DFT results

Formula; Symmetry; System; Method; Remark; Result; experiment
VFeCoAu; Pmmm; -; PET-OMat-S (machine-learned potential); without LO-TO splitting; highest-frequency Γ mode without LO–TO splitting 238 cm^-1; -
Al₃Ga₄P₄As₃; Imm2; -; PET-OMat-S (machine-learned potential); -; Debye temperature (elastic) 397.6 K; -
Mg2CdGeSe4; Cm; -; SevenNet-l3i5 (machine-learned potential); doubtful: it includes the strain energy of another functional's geometry; formation energy per atom -0.76 eV/atom; -
NaNbSe2; P-6m2; -; HSE06 hybrid DFT; -; "calculated lowest direct band-gap energy E_dir 1.595 eV; hole effective mass (harmonic mean over directions) 0.668 mₑ"; -
MoCaN₂; Pmmn; -; r2SCAN meta-GGA; -; "mass per unit volume 5.330 g/cm³; average nearest-neighbour interatomic distance 2.040 angstrom; cell parameter a 3.173 angstrom; lattice parameter b 4.024 angstrom; lattice parameter c 8.005 angstrom; average distance from the Mo site to its 5 nearest neighbors 2.106 angstrom"; -
ScZrTaO6; P42nm; -; MACE-MPA-0 (machine-learned potential); without LO-TO splitting; highest-frequency Γ mode without LO–TO splitting 793 cm^-1; -
SnHgCuAgSe₄; Aem2; -; MS0; doubtful: it includes the strain energy of another functional's geometry; energy per atom referenced to the I4̄ atomic arrangement 48.94 meV/atom; -
MnNb₂O₆ (manganese niobate); P4₂/mnm; -; DFT (PBEsol); doubtful; hole effective mass (harmonic mean over directions) 1.075 mₑ; -
Sn₅Ag₃; Cm; -; HISS; -; calculated band gap 0.00 eV; -
HgAg₂SiSe₃Te; Cm; +1.5% biaxial strain in (010), no Poisson relaxation; HSE12s; -; calculated band gap 0.77 eV; -
AuIrTi₄; P4/mmm; -; SevenNet-0 (machine-learned potential); -; formation energy per atom -0.59 eV/atom; -
monoclinic Y2O3; C2/m; at 20 GPa; DD-RSH-CAM; -; "onset of the high-absorption region (α ≥ 10/μm) 7.933 eV; 589 nm reflectivity 9.747 %; n at 589 nm 1.908; extinction coefficient k at 589 nm 0.000; n at 193 nm 2.147; extinction coefficient k at 193 nm 0.000"; Y2O3 (B, C2/m) at ambient pressure: refractive index 1.97 (at 589 nm)